Simulation summary

Na4SeS (P4/mmm, tetragonal) / WC / alloy formation enthalpy from the Fm-3m parent compounds Na2S and Na2Se 3.753 meV/atom
Cd3HgS3Se (Amm2) / DFT (LDA) / atomic volume 25.2 Å³/atom
WV4C5 (P-6m2) / DFT-PBEsol / DOS within ~0.2 eV of EF 0.920 states/eV per atom / G_VRH 159.4 GPa / isotropic Young's modulus in the Voigt–Reuss–Hill (VRH) scheme 410.4 GPa / single-crystal elastic constant C11 538.4 GPa / single-crystal elastic constant C12 190.8 GPa / single-crystal elastic constant C13 174.8 GPa
Ni3S (Cmcm, orthorhombic), +1.5% (001) biaxial strain / WC / DOS within ~0.2 eV of EF 1.010 states/eV per atom